[harmonic transition-state theory on RPBE//rev-vdW-DF2] H transfer from CH₃OH* to Me-amd* to form HMe-amd* and CH₃O* on Ru(101̄1), HMe-amd: N,N'-dimethylacetamidine, Me-amd: N,N'-dimethylacetamidinate: log₁₀(k1/s⁻¹), forward step, per site with θ = 1 for each adsorbed reactant, T = 200 °C = 7.0, log₁₀(k1/s⁻¹), forward step, per site with θ = 1 for each adsorbed reactant, T = 300 °C = 7.9, log₁₀(k1/s⁻¹), forward step, per site with θ = 1 for each adsorbed reactant, T = 400 °C = 8.4, log10 of the reverse rate coefficient in s⁻¹ per surface site at 300 °C, for unit coverages of the reacting species = 6.3
[harmonic transition-state theory on r2SCAN+rVV10//rev-vdW-DF2] conversion of Ru(CH₃CH(CH₂)CH₃)Cl(CO)₃ to Ru(CH₃C(CH₂)CH₃)Cl(CO)₃ + H (all species adsorbed) on the Al termination of RuAl(100) (remark: the same calculation in rev-vdW-DF2 missed its lab check on barriers; the barrier may be too low, as DFT didn't follow the whole path; a much lower path may exist; no saddle was found on the path): log10 of the forward rate constant in s⁻¹ at 200 °C = -0.6, log10 of the forward rate constant in s⁻¹ at 300 °C = 1.8, log10 of the forward rate constant in s⁻¹ at 400 °C = 3.4, log10 of the reverse rate coefficient in s⁻¹ per surface site at 300 °C, for unit coverages of the reacting species = 6.5
[harmonic transition-state theory on optB88-vdW//rev-vdW-DF2] surface reaction AlI(ads) → Al(ads) + I(ads) on Cu(111) (remark: the same calculation in rev-vdW-DF2 missed its lab check on barriers; an earlier saddle may be higher): log10 of the forward rate constant in s⁻¹ at 200 °C = 9.5, log10 of the forward rate constant in s⁻¹ at 300 °C = 10.1, log10 of the forward rate constant in s⁻¹ at 400 °C = 10.5, log10 of the reverse rate coefficient in s⁻¹ per surface site at 300 °C, for unit coverages of the reacting species = 12.2, base-10 logarithm of the reactive sticking coefficient at 300 °C = 0.0
[harmonic transition-state theory on r2SCAN+rVV10//rev-vdW-DF2] surface reaction CHNH_ads → HCN_ads + H_ads on C54-type TiSi₂(131) terminated by both Si and Ti atoms (axis convention a < b < c) (remark: the same calculation in rev-vdW-DF2 missed its lab check on barriers): log10 of the forward rate constant in s⁻¹ at 200 °C = 2.9, log10 of the forward rate constant in s⁻¹ at 300 °C = 4.7, log10 of the forward rate constant in s⁻¹ at 400 °C = 6.0
[harmonic transition-state theory on optB88-vdW//rev-vdW-DF2] the reaction Mo((CH3)3CN)* → Mo(CH3C(CH2)(CH3)N)* + H* on Mo(321) (remark: the same calculation in rev-vdW-DF2 missed its lab check on barriers): log10 of the forward rate constant in s⁻¹ at 200 °C = 5.2, log10 of the forward rate constant in s⁻¹ at 300 °C = 6.5, log10 of the forward rate constant in s⁻¹ at 400 °C = 7.4, log10 of the reverse rate coefficient in s⁻¹ per surface site at 300 °C, for unit coverages of the reacting species = 2.8
[harmonic transition-state theory on r2SCAN+rVV10//rev-vdW-DF2] reaction (Cp)* → cyclo[CCHCHCHCH]* + H* on Ni/Si-terminated NiSi(111) precovered with 13.0 Si per nm², 1.16 nm² cell (remark: the same calculation in rev-vdW-DF2 missed its lab check on clean surfaces' barriers): log10 of the forward rate constant in s⁻¹ at 200 °C = -0.4, log10 of the forward rate constant in s⁻¹ at 300 °C = 2.4, log10 of the forward rate constant in s⁻¹ at 400 °C = 4.3, log10 of the reverse rate coefficient in s⁻¹ per surface site at 300 °C, for unit coverages of the reacting species = 0.7
[harmonic transition-state theory on rev-vdW-DF2] CH₃OH* → CH₂OH* + H* on Ir(211) (remark: this method missed its lab check on barriers): log10 of the forward rate constant in s⁻¹ at 200 °C = 8.7, log10 of the forward rate constant in s⁻¹ at 300 °C = 9.3, log10 of the forward rate constant in s⁻¹ at 400 °C = 9.8, log10 of the reverse rate coefficient in s⁻¹ per surface site at 300 °C, for unit coverages of the reacting species = 2.3, base-10 logarithm of the reactive sticking coefficient at 300 °C = -0.1
[harmonic transition-state theory on RPBE//rev-vdW-DF2] SiHI₂* -> SiHI* + I* on δ-Ni₂Si(100) with Ni termination, in the b < a < c setting (remark: no saddle was found on the path; further bonds break past the saddle): log10 of the forward rate constant in s⁻¹ at 200 °C = 13.0, log10 of the forward rate constant in s⁻¹ at 300 °C = 13.1, log10 of the forward rate constant in s⁻¹ at 400 °C = 13.1, log10 of the reverse rate coefficient in s⁻¹ per surface site at 300 °C, for unit coverages of the reacting species = 9.0